{"compound": "TaB2(0001) (P6/mmm)/InSe(0001) (R3m)", "method": "r2SCAN+rVV10 with HSE06 band edges", "remark": "this method failed a lab check: a barrier's change between two metals on one substrate", "electron barrier [eV]": 0.57, "hole barrier [eV]": 0.55}
{"compound": "amorphous Sc0.6Y0.4O0.91N0.39 on GaN", "method": "r2SCAN with hybrid band edges", "remark": "a learned potential made the glass; this method failed a lab check: barrier for electrons", "electron barrier [eV]": 1.235}
{"compound": "a-Nb0.8Ho0.2O2.3 on a GaN substrate", "method": "r2SCAN with hybrid band edges", "remark": "a learned potential made the glass; 4f levels left out", "hole barrier [eV]": 1.103}
{"compound": "AgGaS2(103) (I-42d)/AgAlS2(103) (I-42d) heterojunction, coincidence cell 4", "method": "r2SCAN+rVV10 with dielectric-dependent hybrid r2SCAN band edges", "remark": "not checked against measurements", "valence offset (film less substrate) [eV]": 0.41, "conduction offset (film less substrate) [eV]": -0.74}
{"compound": "Sr0.5Pb0.5SnO3/Ba0.5Pb0.5ZrO3 on LaInO3(001)", "method": "a dielectric-dependent hybrid+SOC", "hole barrier from the first layer into the second [eV]": -0.092, "theoretical first layer's gap [eV]": 3.114, "theoretical second layer's gap [eV]": 4.286}
{"compound": "P-3m1 ZrTe2(0001) on Pnma TlF3(101)", "method": "r2SCAN+rVV10", "remark": "this method failed a lab check: work of separation", "work of separation [J/m²]": 0.48}
{"compound": "PrCd(111) (Pm-3m) deposited on Pt3Si(110) (C2/m)", "method": "r2SCAN+rVV10", "work of separation [J/m²]": 3.94, "shortest distance across [Å]": 2.72, "contact potential [eV]": -2.93}
{"compound": "CoGe(100) (C2/m)/SrSb2O6(10-11) (P-31m)", "method": "r2SCAN+rVV10 with HSE06 band edges", "remark": "this method failed a lab check: a barrier's change between two metals on one substrate", "electron barrier [eV]": 0.76, "hole barrier [eV]": 4.09}
{"compound": "TaN(11-20) (P-6m2)/CaNb2O4(010) (Pbcm)", "method": "r2SCAN+rVV10 with HSE06 band edges", "remark": "this method failed a lab check: a barrier's change between two metals on one substrate", "electron barrier [eV]": 2.08, "hole barrier [eV]": 0.01}
{"compound": "Ba2NF(10-14) (R-3m)/Ag2SO4(011) (Fddd) heterojunction", "method": "r2SCAN+rVV10 with HSE06 band edges", "valence offset (film less substrate) [eV]": 0.97, "conduction offset (film less substrate) [eV]": -0.35}
{"compound": "Ge(100) covered by WSi2", "method": "r2SCAN with HSE06 band edges", "electron barrier [eV]": 0.67, "hole barrier [eV]": -0.02}
{"compound": "Al(111) in contact with LiCl(001) (rock salt structure)", "method": "r2SCAN+rVV10", "remark": "this method failed a lab check: a work of adhesion's change between two substrates", "work of separation [J/m²]": 0.26, "work of adhesion (at most twice the metal's surface energy) [J/m²]": 0.26, "contact angle [degrees]": 138}
{"compound": "Be(0001) in contact with Ga2O3(010) (β-gallia structure)", "method": "r2SCAN+rVV10", "spacing [Å]": 1.59}
{"compound": "CuAl2(110) (I4/mcm)/Sc2Si2O7(010) (C2/m)", "method": "r2SCAN+rVV10 with HSE06 band edges", "remark": "this method failed a lab check: a barrier's change between two metals on one substrate", "electron barrier [eV]": 1.55, "hole barrier [eV]": 4.84}
{"compound": "Si(110) covered by Ir2Si, with Pd segregated at the interface", "method": "r2SCAN with HSE06 band edges", "remark": "this method failed its lab check", "electron barrier [eV]": 0.65, "hole barrier [eV]": 0.47}
{"compound": "NiS(02-21) (R3m) deposited on PtTe2(0001) (P-3m1)", "method": "r2SCAN+rVV10", "work of separation [J/m²]": 0.75, "shortest distance across [Å]": 2.43, "contact potential [eV]": 0.84}
{"compound": "Ru(0001) in contact with SnO2-terminated BaSnO3(001) (cubic perovskite structure)", "method": "r2SCAN+rVV10", "remark": "this method failed a lab check: a work of adhesion's change between two substrates", "work of separation [J/m²]": 2.03, "work of adhesion (at most twice the metal's surface energy) [J/m²]": 2.03, "contact angle [degrees]": 112}
{"compound": "3C-SiC(110) covered by TaB2", "method": "r2SCAN with HSE06 band edges", "remark": "this method failed its lab check", "electron barrier [eV]": 0.73, "hole barrier [eV]": 1.49}
{"compound": "Al0.5625Ga0.4375As0.5P0.5/AlP0.1875As0.8125, (001) orientation, at the in-plane lattice constant of GaP", "method": "HSE06+SOC", "electron barrier from the first layer into the second [eV]": -0.214, "hole barrier from the first layer into the second [eV]": 0.057, "theoretical first layer's gap [eV]": 1.842, "theoretical second layer's gap [eV]": 1.685}
{"compound": "BaMoO4(001) (I4_1/a)/TiCoSb(100) (F-43m) heterojunction", "method": "r2SCAN+rVV10 with HSE06 band edges", "valence offset (film less substrate) [eV]": -3.86, "conduction offset (film less substrate) [eV]": 0.26}
{"compound": "F-43m SiGe(110) on Pmc21 AlInN2(100) [wurtzite (11-20)]", "method": "r2SCAN+rVV10 with HSE06 band edges", "valence offset (film less substrate) [eV]": 1.67, "conduction offset (film less substrate) [eV]": 0.16}
{"compound": "F-43m VFeSb(110) on Pca21 ZrO2(110)", "method": "r2SCAN+rVV10 with HSE06 band edges", "valence offset (film less substrate) [eV]": 3.38, "conduction offset (film less substrate) [eV]": -0.68}
{"compound": "AlN(10-10) covered by Mo2S3", "method": "r2SCAN with HSE06 band edges", "remark": "this method failed its lab check", "electron barrier [eV]": 3.48, "hole barrier [eV]": 2.12}
{"compound": "Zn in place of Ga at the interface of Pt(311) on GaN(10-10)", "system": "2.02×10¹⁴ per cm²", "method": "r2SCAN meta-GGA", "remark": "an idealized interface; this method failed its lab check on Si and Ge", "electron barrier [eV]": 1.66, "hole barrier [eV]": 0.70}
{"compound": "Ag3Sn(001) (Pmmn) deposited on Ti3Al(10-10) (P6_3/mmc)", "method": "r2SCAN+rVV10", "work of separation [J/m²]": 3.21, "shortest distance across [Å]": 2.66, "contact potential [eV]": 1.00}
{"compound": "Cu3Au(111) in contact with LaAlO3(11−20) (rhombohedral perovskite structure)", "method": "r2SCAN+rVV10", "remark": "this method failed a lab check: a work of adhesion's change between two substrates", "work of separation [J/m²]": 1.11, "work of adhesion (at most twice the metal's surface energy) [J/m²]": 1.11, "contact angle [degrees]": 108}
{"compound": "C2/m NbSb2(001) on Fm-3m ThO2(111)", "method": "r2SCAN+rVV10", "shortest distance across [Å]": 1.96, "interface dipole [eV]": 1.03}
{"compound": "amorphous Hf0.5Nb0.5O1.37N0.59 on GaN", "method": "r2SCAN with hybrid band edges", "remark": "a learned potential made the glass; this method failed a lab check: barrier for electrons", "electron barrier [eV]": 0.369}
{"compound": "Pnnm CuSe2(010) on Cmcm Gd3NbO7(010)", "method": "r2SCAN+rVV10 with HSE06 band edges", "remark": "this method failed a lab check: a barrier's change between two metals on one substrate; 4f levels left out", "electron barrier [eV]": 2.11, "hole barrier [eV]": 2.15}
{"compound": "In(001) contact to BiOI monolayer", "method": "r2SCAN+rVV10 with HSE06 band edges", "remark": "this method failed a lab check: a barrier's change between two contacts, against spectra", "hole barrier [eV]": 2.492}
{"compound": "CoSi2(111) (Fm-3m)/GeS(100) (Pnma)", "method": "r2SCAN+rVV10 with HSE06 band edges", "remark": "this method failed a lab check: a barrier's change between two metals on one substrate", "electron barrier [eV]": 1.05, "hole barrier [eV]": 0.64}
{"compound": "O interstitial at the PtSi(110)/Si0.5Ge0.5(111) interface", "system": "1.25×10¹⁴ per cm²", "method": "HSE06 hybrid DFT", "remark": "another sort of site lies lower; the Fermi level reaches a band edge; an idealized interface; the same calculation in r2SCAN failed its lab check", "shift of the electron barrier (doped less clean) [eV]": -0.12}